Calculated properties

[PW91] Li4Ag2InBi (space group R3m), (11-20) surface, 11.6 Å film: work function φ = 3.79 eV